Computed values

formula, case, functional, "shortest interfacial F-Cu bond, adsorbate F to substrate Cu [Å]"
XeF2 adsorbed on bare Cu(100), "coverage 0.99 per nm², reacted: split into Xe (on Cu) and 2 × F (on Cu), 2 Xe-F bonds opened", vdW-DF2, 2.00